GaN, F–vacancy defect pair (F_N–Vac_Ga), spin state with total moment 1 μB for defect charge +2 and 2 μB for defect charge +1 by DD-r2SCAN (remark: the spin is unsure; may be a broken-symmetry spin state; such values missed their lab check) -> relaxation energy in charge state +2, from the equilibrium geometry of charge state +1 0.66 eV, Huang–Rhys factor for lattice relaxation after the charge-state change +1 → +2, evaluated in charge state +2 17, 1D effective phonon energy ħΩ, charge +2, +2/+1 CCD 34 meV, relaxation energy in charge state +1, from the equilibrium geometry of charge state +2 0.54 eV, Huang–Rhys factor for lattice relaxation after the charge-state change +2 → +1, evaluated in charge state +1 14, 1D effective phonon energy ħΩ, charge +1, +2/+1 CCD 33 meV